Simulation summary

Q: What does r2SCAN meta-GGA give for Mg2Zn2Se3Te [R3m]?
A: The electron band mass is 0.17 m_0.